DFT results

formula; system; method; remark; result
SiH2 adsorbed at the Si-terminated (011) face of MnP-structured RhSi, with axes b < a < c; -; rev-vdW-DF2; -; "net Bader charge on the adsorbate 0.47 e; work function change on adsorption (one adsorbate per 1.58 nm²) -0.04 eV; highest harmonic wavenumber of the adsorbate 2101 cm-1"
clean GaN(10-10) with adsorbed AlCl3; non-dissociative adsorption, θ = 1.01 nm⁻²; r2SCAN+rVV10; at best metastable, as a reacted form is lower in r2SCAN+rVV10; "net Bader charge on the adsorbate 0.22 e; vacuum level shift on adsorption 0.66 eV"
MoOI3 adsorbed on Mo(110) precovered with 14.3 Si per nm²; 1.12 nm² cell; rev-vdW-DF2; -; "net Bader charge on the adsorbate -1.91 e; work function change on adsorption 0.65 eV; highest harmonic wavenumber of the adsorbate 592 cm-1"
Rh(CH2CHCHCH)Cp adsorbed on Rh(111); -; rev-vdW-DF2; -; "net Bader charge on the adsorbate 0.01 e; work function change on adsorption (one adsorbate per 1.57 nm²) -1.02 eV; highest harmonic wavenumber of the adsorbate 3153 cm-1"
cyclo[CH(SiCl)CHCHCHCH] on the (111) face of C54 TiSi2, Si-terminated; -; rev-vdW-DF2; some starts fell apart, so it may be short-lived; "net Bader charge on the adsorbate -0.16 e; work function change on adsorption (one adsorbate per 1.36 nm²) -0.25 eV; highest harmonic wavenumber of the adsorbate 3137 cm-1"
Cl-precovered Ir(111) (7.8 Cl per nm²) with adsorbed CH3O; in-plane cell area 1.03 nm²; rev-vdW-DF2; "the layer rearranges into a higher form than its reference, and a lower one may exist; the search may have missed a lower arrangement of the layer"; "net Bader charge on the adsorbate -0.35 e; work function change on adsorption -0.29 eV; highest harmonic wavenumber of the adsorbate 3029 cm-1"
SiH2I2 on Si-terminated tetragonal MoSi2(112) with 12.1 preadsorbed O atoms per nm²; in-plane cell area 1.24 nm²; rev-vdW-DF2; "the surface itself rearranges; the layer has a lower arrangement that the search missed; may include a further rebuilding of the surface"; "net Bader charge on the adsorbate 0.21 e; work function change on adsorption -0.74 eV; highest harmonic wavenumber of the adsorbate 2202 cm-1"
SiPh(OMe)3 adsorbed on β-Si3N4(0001) with 6.0 NH2 and 6.0 NH per nm²; non-dissociative adsorption, θ = 0.67 nm⁻²; r2SCAN+rVV10; -; "net Bader charge on the adsorbate -0.01 e; vacuum level shift on adsorption -0.18 eV"